Computed values

Osmium replacing molybdenum at the 71-degree mixed (1/2)⟨111⟩ dislocation in Mo in Im-3m, cubic (b = 1/2⟨111⟩, ξ ∥ ⟨111⟩, (110) glide plane, defect repeated periodically every 8.1 Å along the line) was studied in DFT (PBEsol), where its distance from Os to its nearest atom (at the core) equals 2.46 Å, its Löwdin charge of Os (at the core) equals 0.19 e, its distance of its best site from the core's centre equals 1.3 Å and its excess Voronoi volume of its best site in the clean core equals -3.4 %. Substitutional Os on the Au site at the 1/2⟨110⟩ 60° dislocation in Au in Fm-3m, cubic (b = 1/2⟨110⟩, ξ ∥ ⟨110⟩, (111) glide plane, defect repeated periodically every 8.7 Å along the line) was studied in DFT (PBEsol), where its distance from Os to its nearest atom (at the core) equals 2.73 Å, its Löwdin charge of Os (at the core) equals -0.28 e, its distance of its best site from the core's centre equals 5.8 Å and its excess Voronoi volume of its best site in the clean core equals -1.2 %.